{"compound": "SiO2 on the {0001} faces of 4H-SiC (structural model 2)", "system": "C dangling bond (backed by three Si) (charge -1; 0.8 Å into the 4H-SiC from the interface at the C face (000-1) of 4H-SiC; nearest its centre are C at 0.0 Å, Si at 1.8 Å and Si at 1.8 Å) in a stack", "method": "PBEsol on HSE06 geometries", "remark": "atoms' shifts narrowly missed their lab check; one small model of the interface", "initial-state C 1s binding-energy shift caused by the defect (one atom 0.0 Å from the defect's centre) [eV]": -1.76, "initial-state Si 2p binding-energy shift caused by the defect (mean over 3 atoms 1.8 Å from the defect's centre) [eV]": -0.88, "initial-state Si 2p binding-energy shift caused by the defect (one atom 3.0 Å from the defect's centre) [eV]": -0.47, "initial-state C 1s binding-energy shift caused by the defect (mean over 2 atoms 3.0 Å from the defect's centre, the lower in value of 2 sorts there) [eV]": -0.63, "initial-state C 1s binding-energy shift caused by the defect (mean over 2 atoms 3.0 Å from the defect's centre, the higher in value of 2 sorts there) [eV]": -0.54, "initial-state C 1s binding-energy shift caused by the defect (one atom 3.1 Å from the defect's centre, the lower in value of 2 sorts there) [eV]": -0.61}